According to PBEsol+DMFT, the (101) surface of RhCo2Ni2Al5 (space group P4/mmm) (5.6 Å film) has a largest lasting moment of a d shell in the paramagnet of 1.262 μB, a largest instantaneous moment of a d shell of 1.703 μB and a mass enhancement of the quasiparticles of 2.873.
According to PBEsol+DMFT, a Fe$_\text{Al}$ center in corundum (Al$_2$O$_3$) (1 in 16) has a largest lasting moment of a d shell in the paramagnet of 4.699 μB and a largest instantaneous moment of a d shell of 4.725 μB.
At the PBEsol+DMFT level, Sn$_2$Al$_3$FeY$_3$ (space group P$\bar{6}$2m) shows a largest lasting moment of a d shell in the paramagnet of 0.595 μB and a largest instantaneous moment of a d shell of 1.847 μB.
According to PBEsol+DMFT, the CrTiN(100) surface (space group P4/nmm) (7.3 Å film) has a largest lasting moment of a d shell in the paramagnet of 1.617 μB, a largest instantaneous moment of a d shell of 2.595 μB and a mass enhancement of the quasiparticles of 2.054.